[PBEsol ΔSCF on r2SCAN+rVV10 geometries] NH₂/NH-terminated β-Si₃N₄(0001) with 6.0 NH₂ nm⁻² and 6.0 NH nm⁻², C atom (in C9H24HfN3; bonded to 3 H and N; C-N 1.46 Å; one of 2 alike) of the adsorbed product of the step N-H* + Hf(NEtMe)4 → N-Hf(NEtMe)3* + HNEtMe, surface concentration Γ = 0.67 nm⁻² (remark: not checked against measurements; the product may have lower forms): C 1s binding energy shift vs. C bound to 3 H and N in gaseous TEMAH = -1.57 eV
[DFT (r2SCAN)] amorphous In-Ga-Zn oxide (In:Ga:Zn = 1:1:2), O atom (bonded to 2 In and 1 Ga; 3.93 Å from the defect) at an O vacancy (charge 0; the missing O was bonded to 1 In, 1 Ga and 1 Zn; nearest metals Ga at 1.4 Å, In at 1.8 Å, Zn at 2.4 Å, Zn at 3.2 Å and Zn at 3.3 Å) (remark: not checked against measurements; a learned potential made the glass; with the core hole its sign may differ): initial-state O 1s core-level binding energy shift relative to the O average in the defect-free film = -0.17 eV, O 1s BE shift (initial state only, same atom, defective minus pristine) = -0.23 eV
[rev-vdW-DF2//r2SCAN+rVV10] disordered RuO₂ layer on Ru(0001), with 3.8 OH per nm² (a model of ruthenium's native oxide), reaction Ru(tmm)(CO)3 → Ru(tmm)(CO)2* + CO (Ru(tmm)(CO)3 = tricarbonyl(trimethylenemethane)ruthenium) at a full inhibitor layer of bis(dimethylamino)dimethylsilane (bound by SiMe2(NMe2)2 + H* → SiC4H12N* + C2H7N; 1.9 per nm²), less one molecule per cell,, in-plane cell area 1.57 nm² (remark: not checked against measurements; its electronic state is in doubt; one patch of a glass that a learned potential made): reaction energy from the separated reactants to the adsorbed products = 0.17 eV, ΔE, separated reactants → separated products = 0.41 eV
[PW6B95-D3(BJ)//ωB97X-D3(BJ)] the gas-phase ligand exchange MoI4 + BH3 → MoHI3 + BH2I (remark: not checked against measurements): molar reaction enthalpy ΔrH at T = 298 K = 62.1 kJ mol⁻¹
[DFT (PBEsol)] wurtzite-structure AlN with 16.7% of its cation sites occupied by La, (0001) thin film under -3% biaxial strain, one quasirandom Al₄₀La₈N₄₈ supercell, monodomain state (remark: the same calculation in r2SCAN+rVV10 missed its lab check): effective d33 of a film clamped by its substrate, along the film normal = 2.74 pm/V
[dielectric-dependent range-separated hybrid r2SCAN] (Ti_WV_Se) pair in suspended monolayer 2H-WSe₂ (remark: such values missed their lab check): (+/0) thermodynamic transition level above the valence band edge = 0.14 eV, donor ionization energy (+/0) = 2.44 eV, charge-state transition energy E(+1/0) on the absolute vacuum scale = -5.63 eV, acceptor ionization energy (0/-) = 1.01 eV, (0/-) thermodynamic transition level below the conduction band edge = 1.57 eV, charge-state transition energy E(0/-1) on the absolute vacuum scale = -4.76 eV
[transition-state theory on optB88-vdW//r2SCAN+rVV10] a-SiO₂ (4.1 OH/nm²), dichlorobis(cyclopentadienyl)hafnium adsorbed on a full inhibitor layer of acetic acid (bound by AcOH + OH* → C2H3O2* + H2O; 3.4 per nm²), 1.45 nm² supercell, gas pressure 10 Pa (remark: not checked against measurements; one patch of a glass that a learned potential made; the slab has a lower form; with estimated vibrations): log10 of the equilibrium fractional coverage by the intact molecule at 250 °C, ignoring reactions = -3.4
[r2SCAN ΔSCF on r2SCAN+rVV10 geometries] clean CoSi₂(111) surface with Si–Co–Si trilayer termination, Ta atom (bonded to 5 Cl, and to Co and 3 Si of the surface) of intact adsorbed TaCl5, surface concentration Γ = 0.91 nm⁻² (remark: its lab check passed, but had no case like this; its calibration, in a metal, may not carry over; at best metastable, as a reacted form is lower; less sure for a transition metal in a compound): Ta 4f7/2 binding energy (referenced to the Fermi level, calibrated to one measured line) = 24.78 eV
[r2SCAN+rVV10] one Pb atom on free-standing 1L 1H-MoS₂ with a 21.8°-misoriented 5-7 tilt boundary with S-S bonds, relaxed adsorption geometry: Bader charge on the Pb atom = 1.06 e, minimum Pb–S distance = 2.67 Å, minimum Pb–Mo distance = 3.36 Å
[harmonic transition-state theory on rev-vdW-DF2] reaction Mo(PhEt)* → Mo(cyclo[C(CHCH3)CHCHCHCHCH])* + H* on Mo(111), PhEt: ethylbenzene (remark: this method missed its lab check on barriers): log10 k_fwd (s⁻¹) at 200 °C = 9.0, log10 k_fwd (s⁻¹) at 300 °C = 9.5, log10 k_fwd (s⁻¹) at 400 °C = 9.9, log10(k_rev/s⁻¹) at 300 °C, per site at unit coverages = 6.7
[LAK on r2SCAN geometries] melt-quenched amorphous InGaZnO₄ (quench rate 270 K/ps), O atom (neighbours In at 2.06 Å (which has 5 O), In at 2.06 Å (5 O), In at 2.10 Å (5 O); 3.3 Å from the defect) at an O vacancy (charge 0; the missing O was bonded to 2 In and 1 Ga; nearest metals Ga at 1.6 Å, In at 1.7 Å, In at 2.5 Å, In at 3.5 Å and In at 3.5 Å) (remark: such values missed their lab check; a learned potential made the glass): ¹⁷O C_Q = 3.48 MHz, quadrupolar asymmetry parameter ηQ = 0.53
[scalar-relativistic Hartree-Fock] Cs + Tl system (two neutral atoms in free space), ΔE = E_pair − ΣE_atom, lowest electronic state identified (remark: not checked against measurements; lacks spin-orbit coupling, which matters here): V(r = 2 Å) = 11.38 eV, V(r = 2.2 Å) = 6.256 eV, V(r = 2.4 Å) = 3.409 eV, V(r = 2.6 Å) = 1.799 eV, V(r = 2.8 Å) = 0.898 eV, V(r = 3 Å) = 0.415 eV
[PBE0-D3(BJ)] gas-phase reaction InH2(NiPr2) → InH + HNiPr2 (remark: not checked against measurements): ΔH(298 K) of reaction = 15.1 kJ mol⁻¹, entropy of reaction at 298 K and 1 bar = 149 J/(mol K)
[a collision-limit estimate on ωB97M-V//PBE0-D3(BJ)] the gas-phase reaction [Ge(NMe2)2]2 → 2 Ge(NMe2)2 (remark: not checked against measurements; at the collision or kT/h limit): upper limit of log10 k∞ (k∞ in s⁻¹) at 400 °C = 13.1
[r2SCAN-D4//ωB97X-D3(BJ)] gas-phase dissociative ionization e⁻ + GaMe2F → GaMe2⁺ + F + 2 e⁻ (remark: not checked against measurements): thermochemical threshold Eth(0 K) = 11.78 eV
[transition-state theory on r2SCAN-D4//PBE0-D3(BJ)] gas-phase reaction Ti(nPr)Cl3 → TiHCl3 + propene (remark: not checked against measurements; the saddle lies below the separated products): log10(k∞/s⁻¹) at 200 °C = -1.4, log10(k∞/s⁻¹) at 300 °C = 1.2, log10(k∞/s⁻¹) at 400 °C = 3.0
[optB88-vdW//r2SCAN+rVV10] bare Cu(111), bis(ethylcyclopentadienyl)ruthenium adsorbed on a full inhibitor layer of 2,2,6,6-tetramethyl-3,5-heptanedione (enol) (bound by Hthd → C11H19O2* + ½ H2; 1.3 per nm²), 1.48 nm² cell (remark: not checked against measurements; the inhibitors move aside, over an unknown barrier): adsorption energy of the intact molecule, negative when bound = -1.03 eV
[RPBE//rev-vdW-DF2] conversion of surface-bound WCl₅ and AlH₂ into surface-bound WCl₄ and AlH₂Cl on W(110) (remark: the barrier may be far too high, as the path may not begin at the reactant's lowest pose; only an estimate, as no saddle converged): activation barrier with respect to the separately adsorbed reactants = 0.87 eV
[optB88-vdW//rev-vdW-DF2] CH₂CN(CH₂)CH₂(a) → CH₂CNCH₂(a) + CH₂(a) at the Si-terminated NiSi₂(111) surface (remark: the same calculation in rev-vdW-DF2 missed its lab check): reaction barrier measured from the adsorbed reactant = 1.61 eV
[HSE06 on r2SCAN+rVV10 geometries] Y on the Al site at the 180° domain boundary on the (213̄0) plane in wurtzite AlN, array of kinks spaced 2.5 cells apart on an IDB*, wall moves as the kinks move, defect of charge 0, wall area 123 Å²/defect (remark: not checked against measurements): barrier to the wall stepping through the defect in the more favorable direction = 1.171 eV, barrier to the wall stepping through the defect in the less favourable direction = 1.199 eV, largest overall uphill energy for the domain wall to get past the defect, easier of the two directions = 1.601 eV, largest overall uphill energy for the domain wall to get past the defect, harder of the two directions = 1.668 eV, barrier to domain-wall motion in the defect-free reference, same wall area = 1.497 eV
[ωB97M-V//ωB97X-D3(BJ)] the gas-phase dissociation Mo(cod)(CO)3⁺ → Mo(cod)(CO)2 + CO⁺, cod: 1,5-cyclooctadiene (remark: not checked against measurements; far from the other functionals): dissociation energy at 0 K = 9.44 eV
[r2SCAN-D4/SMD//B3LYP-D4] rupture of the Al–O linkage of Al(OH)₂(H₂O)-OAl(OH)₂(H₂O) (a molecular model of Al₂O₃) in water on attack by HO₂⁻ (whose O–O linkage stays intact), 3 additional explicit waters, etchant concentration 1 mol/L, via initial coordination of the entering group to the metal (remark: this method missed its lab check; includes the metal's uptake of water; the metal may hold too few waters; forms with a further bridge, which can be much lower, were left out): Gibbs energy change ΔG for forming the prereaction complex from the separated reactants at 25 °C = -63.3 kJ mol⁻¹, relative free energy ΔG of IM1 at 25 °C (bond still intact, new ligand other than water at the metal centre, separated reactants taken as zero) = -32.4 kJ mol⁻¹, G_rel of intermediate 2 after coordination of a new non-water ligand to the metal and before bond cleavage (25 °C, reference: separated reactants) = -51.5 kJ mol⁻¹, free energy of the third transition state (3 hydrogen transfers) relative to the isolated reactants at 25 °C = -33.5 kJ mol⁻¹, third-intermediate free energy relative to infinitely separated reactants (non-water ligand added to the metal, bond still intact, T = 25 °C) = -60.7 kJ mol⁻¹, free energy of the Al–O bond-breaking transition state TS4 relative to the isolated reactants at 25 °C = -16.8 kJ mol⁻¹
[DFT (PBEsol)] wurtzite AlN co-doped with Zn (8.33% of cation sites) and Hf (8.33% of cation sites), zero pressure, single Al₄₀Zn₄Hf₄N₄₈ SQS realization, uniform (no nucleation or domain walls) switching through the layered hexagonal structure (remark: the same calculation in r2SCAN+rVV10 missed its lab check; real films switch at far lower fields): intrinsic coercive field from the maximum slope of the switching path, forward = 21.0 MV/cm, Ec (intrinsic, max. path slope, backward) = 20.6 MV/cm
[rev-vdW-DF2 on r2SCAN+rVV10 geometries] organosilicate glass (SiCOH) with one methyl group to each Si (modelled as Si22C22O33H66), reaction Si-CH3 + H2 → Si-H + CH4 of one molecule with one Si-CH3 bond, at one 1.85 Å bond picked for a low transition state, with the attacked Si bonded to 2 O and 2 C, and the leaving C to 3 H and 1 Si at angles of 111°, 111° and 113° to the bond (remark: not checked against measurements; the glass is a bond-switching model): encounter complex energy relative to the infinitely separated molecule and glass = -0.10 eV